r²SCAN gives a Zn atom (bonded to 4 O; 3.95 Å from the defect) at an O vacancy holding one H (charge +1; as H on metal; the missing O was bonded to 1 In, 1 Ga and 1 Zn; nearest metals Zn at 2.0 Å, Ga at 2.0 Å, In at 2.5 Å, Ga at 2.7 Å and Ga at 3.1 Å) in InGaZnO<sub>4</sub> in the amorphous state (remark: not checked against measurements; a learned potential made the glass; without the cell's charged background, about 0.2 eV higher per unit of positive charge; with the core hole its sign may differ) a Zn 1s binding energy shift without final-state effects, relative to the Zn average in the defect-free film of 0.08 eV and a Zn 1s binding energy shift in the initial-state approximation, relative to the same atom without the defect of 0.07 eV. r²SCAN gives a Zn atom (bonded to 4 O; 3.62 Å from the defect) at an O vacancy (charge 0; the missing O was bonded to 2 In and 2 Zn; nearest metals Zn at 1.7 Å, In at 2.0 Å, In at 2.1 Å, Zn at 2.4 Å and In at 3.2 Å) in In-Ga-Zn oxide (amorphous, 1:1:2 metal atomic ratio) (remark: not checked against measurements; a learned potential made the glass; with the core hole its sign may differ) a Zn 1s binding energy shift without final-state effects, relative to the Zn average in the defect-free film of 0.16 eV and a Zn 1s binding energy shift in the initial-state approximation, relative to the same atom without the defect of 0.02 eV.